Simulation summary

* USnP2 (space group P4/nmm): DFT (PBE) formation energy -0.38 eV atom⁻¹
* IrZnIn2 (space group P63/mmc): DFT (r2SCAN) formation energy -0.24 eV atom⁻¹
* AgMoO2F4 (space group P-1, #2): DFT (r2SCAN) formation energy -2.03 eV atom⁻¹
* U3Si2C2 (space group I4/mmm): DFT (r2SCAN) formation energy -0.38 eV atom⁻¹
* CuNiBr4 (space group Pmn21, #31): r²SCAN+U+rVV10 formation energy -0.51 eV atom⁻¹
* CaAuZn (space group Pnma): DFT (PBE) formation energy -0.63 eV atom⁻¹
* AuUTe (space group P4/nmm, #129): DFT (PBE) formation energy -0.40 eV atom⁻¹
* Mo3Ga3GeSi2 (space group C2, #5): DFT (r2SCAN) formation energy -0.23 eV atom⁻¹
* SrScCl5 (space group P-1, #2): DFT (r2SCAN) formation energy -2.59 eV atom⁻¹
* GeSi2N4 (space group Fd-3m, #227): DFT (PBE) formation energy -0.63 eV atom⁻¹
* V3Mn (space group Pm-3n, #223): DFT (PBE) formation energy -0.11 eV atom⁻¹
* NaMnSe2 (space group Pm, #6): DFT (r2SCAN) formation energy -0.84 eV atom⁻¹